| crystal | space group | case | functional | bulk modulus [GPa] |
|---|---|---|---|---|
| V2BeB6 (vanadium beryllium boride) | P6/mmm | - | DFT (r2SCAN) | 261 |
| ReCoP | Pnma | no spin | DFT (r2SCAN) | 296 |